According to HSE06 on r2SCAN geometries, a Zn atom (bonded to 4 O and 1 H; to 5 O without the defect; 1.97 Å from the defect) at an O vacancy holding one H (charge -1; as H on metal; the missing O was bonded to 1 In, 1 Ga and 2 Zn; nearest metals Zn at 1.9 Å, Zn at 2.0 Å, Ga at 2.2 Å, In at 2.2 Å and Ga at 3.4 Å) in amorphous phase of In-Ga-Zn-O with 1:4:1 cation stoichiometry (remark: such values missed their lab check; a learned potential made the glass; metals trap two of the electrons, and in HSE06 such forms are almost never as stable as charge +1; includes a lasting rearrangement of the glass) has a C_Q(⁶⁷Zn) of 17.1 MHz.
According to DFT (r2SCAN), a Zn atom (neighbours O at 1.95, 1.96 and 2.03 Å; H at 1.60 Å; nearest metal Zn at 2.69 Å; 1.6 Å from the defect) at interstitial H (charge -1; as H on metal; nearest metals Zn at 1.6 Å, In at 1.8 Å, Zn at 2.4 Å, Zn at 2.9 Å and Zn at 3.1 Å) in amorphous In-Zn oxide (In:Zn = 1:2) (remark: such values missed their lab check; a learned potential made the glass; usually not the lowest form at this charge) has a C_Q(⁶⁷Zn) of -14.6 MHz and an EFG asymmetry parameter η of 0.52.
According to DFT (r2SCAN), a Zn atom (bonded to 3 O; to 4 O without the defect; 1.80 Å from the defect) at an O vacancy (charge 0; the missing O was bonded to 4 Zn; nearest metals Zn at 1.6 Å, Zn at 1.7 Å, Zn at 1.8 Å, Zn at 1.8 Å and Ga at 3.5 Å) in amorphous phase of In-Ga-Zn-O with 1:1:4 cation stoichiometry (remark: such values missed their lab check; a learned potential made the glass) has a C_Q(⁶⁷Zn) of 9.4 MHz and an EFG asymmetry parameter η of 0.30.
At the HSE06 on r2SCAN geometries level, a Zn atom (neighbours O at 1.99, 2.01 and 2.07 Å; H at 1.66 Å; nearest metal Zn at 2.88 Å; 1.66 Å from the defect) at interstitial H (charge -1; as H on metal; nearest metals Zn at 1.7 Å, Zn at 1.7 Å, Zn at 2.6 Å, Zn at 2.7 Å and Zn at 3.0 Å) in amorphous phase of In-Ga-Zn-O with 2:1:3 cation stoichiometry (remark: such values missed their lab check; a learned potential made the glass; usually not the lowest form at this charge; includes a lasting rearrangement of the glass) shows a C_Q(⁶⁷Zn) of 20.6 MHz and an EFG asymmetry parameter η of 0.26.
According to HSE06 on r2SCAN geometries, a Zn atom (bonded to 4 O; 3.83 Å from the defect) at interstitial H (charge +1; as a hydroxyl; nearest metals Zn at 2.3 Å, Zn at 2.4 Å, Zn at 2.5 Å, Zn at 2.6 Å and Zn at 3.1 Å) in amorphous InZnO_x (In/Zn = 1/5) (remark: such values missed their lab check; a learned potential made the glass) has a C_Q(⁶⁷Zn) of 24.6 MHz.
At the LAK on r2SCAN geometries level, a Zn atom (bonded to 3 O; 3.01 Å from the defect) at an O vacancy holding one H (charge -1; as H on metal; the missing O was bonded to 1 In, 1 Ga and 2 Zn; nearest metals In at 1.7 Å, Zn at 2.1 Å, Zn at 2.2 Å, Ga at 2.6 Å and Ga at 3.5 Å) in amorphous In-Ga-Zn oxide (In:Ga:Zn = 1:1:2) (remark: such values missed their lab check; a learned potential made the glass; metals trap two of the electrons, and in HSE06 such forms are almost never as stable as charge +1) shows a C_Q(⁶⁷Zn) of 54.9 MHz.
According to DFT (r2SCAN), a Zn atom (bonded to 3 O; to 4 O without the defect; 1.73 Å from the defect) at an O vacancy with one H 2.2 Å away (charge -1; as H on metal; the missing O was bonded to 2 In and 2 Ga; the metals nearest to the vacant site are In at 1.5 Å, Zn at 1.7 Å, In at 2.3 Å, Ga at 2.8 Å and Ga at 3.7 Å) in amorphous phase of In-Ga-Zn-O with 4:2:3 cation stoichiometry (remark: such values missed their lab check; a learned potential made the glass; metals trap two of the electrons, and in HSE06 such forms are almost never as stable as charge +1; the sign means little, as η is near 1) has a C_Q(⁶⁷Zn) of 20.0 MHz and an EFG asymmetry parameter η of 0.97.
At the LAK on r2SCAN geometries level, a Zn atom (bonded to 3 O and 1 H; to 5 O without the defect; 1.73 Å from the defect) at an O vacancy holding one H (charge -1; as H on metal; the missing O was bonded to 1 Ga and 3 Zn; nearest metals Zn at 1.9 Å, Zn at 2.0 Å, Ga at 2.1 Å, Zn at 2.7 Å and Ga at 2.8 Å) in amorphous phase of In-Ga-Zn-O with 1:3:6 cation stoichiometry (remark: such values missed their lab check; a learned potential made the glass; metals trap two of the electrons, and in HSE06 such forms are almost never as stable as charge +1) shows a C_Q(⁶⁷Zn) of -21.0 MHz.
According to HSE06 on r2SCAN geometries, a Zn atom (bonded to 4 O; 3.33 Å from the defect) at an O vacancy holding one H (charge -1; as H on metal; the missing O was bonded to 4 In; nearest metals In at 2.1 Å, In at 2.1 Å, In at 2.5 Å, In at 2.6 Å and In at 2.8 Å) in amorphous phase of In-Ga-Zn-O with 3:1:1 cation stoichiometry (remark: such values missed their lab check; a learned potential made the glass; it may ionize in a larger cell; metals trap two of the electrons, and in HSE06 such forms are almost never as stable as charge +1) has a C_Q(⁶⁷Zn) of 15.9 MHz.
According to HSE06 on r2SCAN geometries, a Zn atom (bonded to 4 O; 2.97 Å from the defect) at an O vacancy (charge +2; the missing O was bonded to 1 In and 2 Zn; nearest metals In at 2.2 Å, Zn at 2.7 Å, Zn at 2.8 Å, Zn at 2.8 Å and Zn at 3.0 Å) in amorphous phase of In-Ga-Zn-O with 5:1:6 cation stoichiometry (remark: such values missed their lab check; a learned potential made the glass; includes a lasting rearrangement of the glass) has a C_Q(⁶⁷Zn) of 21.4 MHz.
According to LAK on r2SCAN geometries, a Zn atom (bonded to 4 O; 3.44 Å from the defect) at an O vacancy with one H 4.3 Å away (charge +1; as H on metal; the missing O was bonded to 2 In and 1 Ga; the metals nearest to the vacant site are Ga at 1.9 Å, In at 2.4 Å, In at 2.9 Å, Zn at 3.3 Å and Zn at 4.0 Å) in low-density amorphous InGaZnO4 (4.75 g/cm³) (remark: such values missed their lab check; a learned potential made the glass) has a C_Q(⁶⁷Zn) of -31.2 MHz.
At the DFT (r2SCAN) level, a Zn atom (bonded to 4 O at 1.93 to 2.09 Å) (the higher in coupling of 2 such) in amorphous Ga-Zn oxide (Ga:Zn = 1:2) (defect-free, quenched sample 7) (remark: such values missed their lab check; a learned potential made the glass) shows a C_Q(⁶⁷Zn) of 16.2 MHz and an EFG asymmetry parameter η of 0.85.
At the DFT (r2SCAN) level, a Zn atom (neighbours O at 1.98, 2.00 and 2.01 Å; H at 1.63 Å; nearest metal Ga at 2.77 Å; 1.63 Å from the defect) at interstitial H (charge -1; as H on metal; nearest metals Zn at 1.6 Å, Ga at 1.8 Å, Ga at 2.9 Å, Zn at 3.1 Å and Zn at 3.2 Å) in amorphous Ga-Zn oxide (Ga:Zn = 2:1) (remark: such values missed their lab check; a learned potential made the glass; usually not the lowest form at this charge) shows a C_Q(⁶⁷Zn) of 17.9 MHz and an EFG asymmetry parameter η of 0.75.
According to DFT (r2SCAN), a Zn atom (bonded to 4 O; 3.78 Å from the defect) at an O vacancy holding two H (charge +2; as one H on metal and a hydroxyl; the missing O was bonded to 3 In; nearest metals In at 2.1 Å, In at 2.1 Å, In at 2.2 Å, In at 3.0 Å and In at 3.5 Å) in amorphous In-Ga-Zn oxide (In:Ga:Zn = 4:1:1) (remark: such values missed their lab check; a learned potential made the glass; the structure isn't a minimum in HSE06) has a C_Q(⁶⁷Zn) of 22.1 MHz and an EFG asymmetry parameter η of 0.78.
According to DFT (r2SCAN), a Zn atom (bonded to 4 O; 3.71 Å from the defect) at interstitial H (charge +1; as a hydroxyl; nearest metals Ga at 2.4 Å, Zn at 2.4 Å, Zn at 2.5 Å, Ga at 2.6 Å and Zn at 2.7 Å) in amorphous GaZnO_x (Ga/Zn = 1/5) (remark: such values missed their lab check; a learned potential made the glass; the sign means little, as η is near 1) has a C_Q(⁶⁷Zn) of 16.2 MHz and an EFG asymmetry parameter η of 0.97.
At the LAK on r2SCAN geometries level, a Zn atom (bonded to 4 O; 3.44 Å from the defect) at an O vacancy holding two H (charge +2; as one H on metal and a hydroxyl; the missing O was bonded to 2 Ga and 1 Zn; nearest metals Ga at 1.5 Å, Zn at 2.4 Å, Ga at 2.5 Å, Zn at 3.1 Å and Zn at 3.3 Å) in amorphous Ga-Zn oxide (Ga:Zn = 1:1) (remark: such values missed their lab check; a learned potential made the glass; the sign means little, as η is near 1) shows a C_Q(⁶⁷Zn) of 25.8 MHz.